First-principles data

At the r²SCAN level, WSi2 (tungsten silicide) (space group I4/mmm) (C11b structure, in shear on (011) along [100], other stresses relaxed) (remark: past the first instability in r2SCAN) shows a d_min(W–Si) at peak stress (neighbor pairs of the unstrained lattice) of 2.48 Å, a longest W-Si distance at maximum stress among pairs that are neighbours in the undeformed lattice of 2.96 Å, a shortest Si–Si bond length at peak stress among bonds present in the unstrained crystal of 2.46 Å and a max. Si-Si interatomic distance at max. stress (zero-strain neighbor list) of 2.86 Å.